Calculated properties

According to optB88-vdW//r2SCAN+rVV10, H2 adsorbed on a full inhibitor layer of hexamethyldisilazane (bound by SiMe3(NHSiMe3) + H* → SiC3H9* + SiC3H11N; 2.8 per nm²) on amorphous SiO₂ surface bearing 4.1 OH groups per nm² (1.45 nm² cell) (remark: r2SCAN+rVV10 missed its lab check on layers' densities and losses; one patch of a glass that a learned potential made; the slab has a lower form) has a molecular E_ads, negative for exothermic adsorption of -0.05 eV.